First-principles data

Crystal  Space group  Method  Remark  Highest-frequency Γ mode without LO–TO splitting [cm^-1]
Ba₂SrIn₂As₄  C2/m, no. 12  PET-OMat-S (machine-learned potential)  without LO-TO splitting  193